Calculated properties

compound  system  theory  remark  result
amorphous SiO₂ with 4.1×10¹⁴ OH/cm²  reaction O-[C3H9Si]* + MoCp2H2 → O-MoH(C5H5)2* + [C3H9Si]H (MoCp2H2 = bis(cyclopentadienyl)dihydridomolybdenum) at a full inhibitor layer of (dimethylamino)trimethylsilane (bound by SiMe3(NMe2) + H* → SiC3H9* + C2H7N; 2.8 per nm²), in-plane cell area 1.45 nm²  rev-vdW-DF2//r2SCAN+rVV10  not checked against measurements; a spectator ligand has slipped on or left its metal; one patch of a glass that a learned potential made; the slab has a lower form  transition-state energy (relative to the separated reactants) 3.13 eV; activation barrier (from the adsorbed state) 3.64 eV
amorphous HfO₂ with 6.7×10¹⁴ OH/cm²  reaction O-H* + Ru(tmm)(CO)3 → O-Ru(CO)3(tmm·H)* (Ru(tmm)(CO)3 = tricarbonyl(trimethylenemethane)ruthenium) at a full inhibitor layer of acetylacetone (enol) (bound by Hacac + OH* → C5H7O2* + H2O; 3.3 per nm²), less one molecule per cell,, in-plane cell area 1.19 nm²  HSE06-D3(BJ)//r2SCAN+rVV10  not checked against measurements; a higher saddle may lie on the way; an unconfirmed saddle; one patch of a glass that a learned potential made  transition-state energy (relative to the separated reactants) 1.47 eV; activation barrier (from the adsorbed state) 2.03 eV; shift of the transition-state energy by the inhibitor (inhibited less uninhibited surface, each at its best site) 1.07 eV
amorphous Si3N4 with 4.3 NH2 and 4.3 NH per nm²  reaction N-H* + Hf(NMe2)4 → N-Hf(NMe2)3* + HNMe2 (Hf(NMe2)4 = tetrakis(dimethylamido)hafnium) at a full inhibitor layer of butyltrihydroxysilane (bound by Si(nBu)(OH)3 + NH2* → SiC4H11O3* + NH3; 3.4 per nm²), less one molecule per cell,, 1.16 nm² cell  ωB97M-V//r2SCAN+rVV10  not checked against measurements; an unconfirmed saddle; its edge-sharing tetrahedra may be unusually reactive; one patch of a glass that a learned potential made; the reference layer relaxed to a lower form; the slab has a lower form  transition-state energy (relative to the separated reactants) -0.13 eV; activation barrier (from the adsorbed state) 1.23 eV; shift of the transition-state energy by the inhibitor (inhibited less uninhibited surface, each at its best site) 0.86 eV
clean Ru(0001) surface  reaction Hf(OtBu)4 → C16H35HfO4* + H* (by C-H scission; Hf(OtBu)4 = tetrakis(tert-butoxo)hafnium) at a full inhibitor layer of pyridine (bound by pyridine → pyridine*; 2.5 per nm²), less one molecule per cell,, in-plane cell area 1.57 nm²  rev-vdW-DF2//r2SCAN+rVV10  not checked against measurements  transition-state energy (relative to the separated reactants) -0.03 eV; activation barrier (from the adsorbed state) 0.70 eV; shift of the transition-state energy by the inhibitor (inhibited less uninhibited surface, each at its best site) 1.52 eV; reaction energy (from the separated reactants to the adsorbed products) -1.03 eV
clean W(110) surface  reaction Hf(NMe2)4 → C8H23HfN4* + H* (by C-H scission; Hf(NMe2)4 = tetrakis(dimethylamido)hafnium) at a full inhibitor layer of HCOOH (bound by HCOOH → CHO2* + ½ H2; 7.4 per nm²), less one molecule per cell,, in-plane cell area 1.48 nm²  optB88-vdW//r2SCAN+rVV10  not checked against measurements  transition-state energy (relative to the separated reactants) 0.08 eV; activation barrier (from the adsorbed state) 1.14 eV; shift of the transition-state energy by the inhibitor (inhibited less uninhibited surface, each at its best site) 3.01 eV; reaction energy (from the separated reactants to the adsorbed products) -0.17 eV
amorphous Al2O3 with 7.2 OH per nm²  reaction [C2H5S2]* + MoO2Cl2 → Cl* + [C2H5S2]MoO2Cl at a full inhibitor layer of 1,2-ethanedithiol (bound by ethanedithiol + OH* → C2H5S2* + H2O; 2.7 per nm²), less one molecule per cell,, 1.11 nm² cell  r2SCAN+rVV10  not checked against measurements; one patch of a glass that a learned potential made; the slab has a lower form  transition-state energy (relative to the separated reactants) -0.70 eV; activation barrier (from the adsorbed state) 0.76 eV; reaction energy (from the separated reactants to the adsorbed products) -1.39 eV; reaction energy (from the separated reactants to the separated products) -0.32 eV
clean (100)-oriented TiN surface  reaction RuCp2 → C10H9Ru* + H* (by C-H scission, with the H going to the surface's N; RuCp2 = bis(cyclopentadienyl)ruthenium) at a full inhibitor layer of trimethoxy(propyl)silane (bound by Si(nPr)(OMe)3 → SiC5H13O2* + CH3O*; 1.7 per nm²), less one molecule per cell,, in-plane cell area 1.78 nm²  rev-vdW-DF2//r2SCAN+rVV10  not checked against measurements  transition-state energy (relative to the separated reactants) 0.31 eV; activation barrier (from the adsorbed state) 1.06 eV; shift of the transition-state energy by the inhibitor (inhibited less uninhibited surface, each at its best site) -0.10 eV; reaction energy (from the separated reactants to the adsorbed products) 0.14 eV
hydrogenated amorphous SiCN with 39 atomic percent hydrogen (simulated as Si₃₆N₂₂C₂₈H₅₄)  reaction Si-H + HBr → Si-Br + H2 of one molecule with one Si-H bond, one 1.5 Å bond chosen for a low-energy saddle point, first coordination shell 1 H + 2 N + 1 C around the attacked Si and 1 Si around the leaving H  r2SCAN+rVV10  barely checked against measurements; the glass is a bond-switching model; probably about 0.2 eV too low, to judge by coupled cluster on molecules  transition-state energy (relative to the free gas and the empty glass) 0.50 eV; activation barrier (from the molecule's lowest state beside the bond) 1.02 eV